With r²SCAN, we obtain for LiSb (space group P4/mmm, tetragonal) a smallest eigenvalue of the plasma frequency tensor of 4.57 eV, a planar-surface α_s of 23 %, a −ε′/ε″ (250 nm) of 0.35, a reflectance at 250 nm of 47 %, a visible light transmittance of a film 10 nm thick of 62 % and a difference in reflectivity between polarization directions at a wavelength of 250 nm of 9 points.

With r²SCAN, we obtain for Li2SrMg2Si2 (space group R-3m, rhombohedral) a net spin moment of 0.00 Bohr magnetons per atom.

Calculations on BaSb2Te5 (space group P4/mmm) with r2SCAN, from the optical spectrum yield a plasma frequency ω_p of the free electrons of 7.76 eV.

Calculations on ZrSnO3 (space group R-3, rhombohedral) with r2SCAN, averaged at 300 K yield an average effective mass of holes of 0.62 m0.